Q: What does DFT (PBEsol) give for Li3PSe4 (Pmn21, No. 31) (-2.4% biaxial (010) strain at constant perpendicular cell length)?
A: The mean in-plane stress (negative in compression) is -1.581 GPa.

Task: estimate the PBE0 result for Pb2CdSnS4 (P4mm) (+1.5% biaxial strain in the (001) plane, other dimensions held).
Answer: computed direct band gap 1.161 eV